Formula; Space group; Method; Electronic DOS in a window of about ±0.4 eV centered on the Fermi energy [states/eV per atom]
4Hb-TaS2; P63/mmc; optB88-vdW; 0.529